1. cubic Cu (copper) in Fm-3m, solute element Mn at the (100)-oriented free surface, unreconstructed, with the step along [011], on the vicinal (9 -1 1) surface with terraces 11.4 Å wide, one Mn per 7.6 Å of step, with Mn as an adatom on the terrace: RPBE on rescaled PBEsol geometries local magnetic moment on Mn 4.2 Bohr magnetons
2. N on O's site in a stack of orthorhombic Hf0.5Zr0.5O2 between TiN(111) electrodes with 5.6 more O per nm², 6.3 Å from the electrode's outer plane at interface 1, in the orthorhombic Hf0.5Zr0.5O2, at a site bonded to 2 Hf + 1 Zr, 6.3×10¹³ per cm²: r2SCAN meta-GGA (remark: one site in one model; the defect moves or rebonds away from this site) Bader electrons gained by the electrode from the defect -0.37, nitrogen Bader charge -1.71 e, minimum bond length at the N atom (N–Zr bond) 2.08 angstrom
3. ClF$_3$ adsorbed on the clean Mo(110) surface, coverage 0.89 per nm², reacted: split into Cl (on Mo) and 3 × F (on Mo), 3 Cl-F bonds opened: vdW-DF2 length of the shortest adsorbate-to-surface Cl-Mo bond 2.58 angstrom
4. two-atom system of uncharged Cd and La in free space, lowest electronic state found, relative to the separate atoms: scalar-relativistic MP2 (remark: not checked against measurements) pair interaction energy at an interatomic distance of 0.45 Å 4892.5 eV, pair interaction energy at an interatomic distance of 0.5 Å 3599.5 eV, pair interaction energy at an interatomic distance of 0.6 Å 1996.0 eV, pair interaction energy at an interatomic distance of 0.7 Å 1170.4 eV, pair interaction energy at an interatomic distance of 0.8 Å 734.1 eV, pair interaction energy at an interatomic distance of 0.9 Å 460.4 eV
5. the aqueous cleavage of the Ge-O bond of Ge(OH)3-OSiH3 (a cluster model of SiGe's oxide) by H2SO4, 3 further explicit waters, etchant at 1 mol/L, its parts already together, associative path: r²SCAN-D4/SMD//B3LYP-D4 (remark: this method missed its lab check) overall free-energy barrier ΔG‡ (25 °C, largest climb from the reactants or any earlier minimum) 38.5 kJ/mol, log10 of the reaction rate per bond in 1/s from the Eyring equation at 25 °C with the preassociated etchant complex at 1 M 6.0
6. cubic diamond (carbon), vanadium substitutional, charge -1, 2 unpaired electrons: DFT (PBEsol) (remark: from a small supercell, whose images affect the defect strongly) separation between the vanadium atom and each of its 4 nearest carbon atoms 1.81 angstrom, V–C bond-stretching force constant (4 nearest C neighbours) 28.3 eV/Å²
7. gas-phase reaction Ru(Me-amd)3 + H2O → Ru(OH)(Me-amd)2 + HMe-amd, Me-amd: N,N'-dimethylacetamidinato: r²SCAN-D4//PBE0-D3(BJ) (remark: not checked against measurements) reaction enthalpy at 298 K 94.6 kJ/mol
8. amorphous In-Ga-Zn oxide (In:Ga:Zn = 3:2:1), In atom (neighbours O at 2.08, 2.16, 2.20, 2.25, 2.26 and 2.30 Å; nearest metal In at 3.09 Å; 4.39 Å from the defect) at an O vacancy holding two H (charge +1; as H2; the missing O was bonded to 2 In, 1 Ga and 1 Zn; nearest metals Ga at 2.0 Å, Zn at 2.6 Å, In at 2.8 Å, In at 3.1 Å and In at 3.6 Å): LAK on r²SCAN geometries (remark: a learned potential made the glass; it may ionize in a larger cell; this form is never the stable one in HSE06) spin-up minus spin-down s-electron count in the atomic PAW sphere 0.002 electrons, p contribution to the atom's net spin in its projector augmented-wave (PAW) sphere 0.000 electrons, n$_d$↑ − n$_d$↓ in the atom's PAW sphere 0.000 electrons
9. SiO$_2$(101) surface in the α-cristobalite phase with a silanol number of 4.9 OH/nm² (single silanols), etch step (*O)3Ti(OH) + HF(g) → (*O)3TiF + H2O(g) (HF replacing OH; Ti in place of the reacting Si atom), 1.63 nm² cell: r²SCAN+rVV10 (remark: not checked against measurements) reaction energy ΔE$_r$ (free reactants → free products) -0.40 eV, E(adsorbed products) − E(separated reactants) -1.13 eV, E$_{des}$ of the gaseous product 0.73 eV
10. wurtzite-type ZnO containing 2.08 at.% substitutional selenium on an anion basis, stress-free, Zn48O47Se cell: HSE06 hybrid DFT (remark: not checked against measurements) stiffened longitudinal acoustic velocity along c 6.39 km/s
11. free-standing (110) slab of nonpolar orthorhombic (Pbcn) Hf$_{0.5}$Zr$_{0.5}$O$_2$ with 3 cation layers, indexed on a 5.0 × 5.7 × 5.2 Å cell, Hf and Zr in alternate planes, bare: r²SCAN+rVV10 (remark: not checked against measurements) average nearest-neighbour bond length in cation plane 1 counted inwards from the surface (mean of upper and lower faces) 2.061 angstrom, average nearest-neighbour bond length in cation plane 2 counted inwards from the surface (mean of upper and lower faces) 2.085 angstrom
12. gas-phase reaction CH4 → CH3 + H: r²SCAN-D4//PBE0-D3(BJ) reaction enthalpy at 298 K 419.3 kJ/mol